| Compound | Space group | System | expt. | Functional | Remark | Result |
|---|---|---|---|---|---|---|
| HfPbO4 | P-4m2 | on the lattice of HfZrO4 | - | PBEsol | - | calculated lowest direct band-gap energy E_dir 1.170 eV |
| TiO2 | P3121 | - | TiO2 (anatase, I41/amd): hole mass = 0.8 m_e (298 K) | PBE | doubtful | directionally averaged hole effective mass (harmonic mean) 1.695 m₀ |
| Y6ScInN8 | C2/m | +1% biaxial strain in the (001) plane | - | PBEsol | - | lattice constant a 22.28 angstrom; b lattice parameter 3.425 angstrom; c 5.851 angstrom; density 6.017 g/cc; nearest-neighbor distance averaged over all atoms 2.378 angstrom; distance from scandium to the closest atom in its first coordination shell 2.325 angstrom |
| MoSSe | P6_3mc | -0.8% uniaxial strain along [1-100] | - | HSE06@PBE | - | calculated lowest direct band-gap energy E_dir 2.242 eV |
| La2ScAlSe6 | P4/mmm | - | - | PBEsol | - | V/N 24.4 Å^3/atom |
| La2ScAlO6 | P4/mmm | - | - | PBEsol | - | V/N 11.9 Å^3/atom |
| Mn5S4Se | Cm | - | - | PBEsol | - | V/N 21.3 Å^3/atom |
| YMgGe | Cmcm | - | - | MACE-MPA-0 (machine-learned potential) | - | Hill shear modulus 43.47 GPa; E_VRH 105.5 GPa; polycrystalline Poisson's ratio ν (Hill average) 0.213; speed of sound (longitudinal, polycrystalline) 5.110 km/s; aggregate shear-wave velocity VS 3.085 km/s; Debye temperature from elastic wave velocities 359.6 K |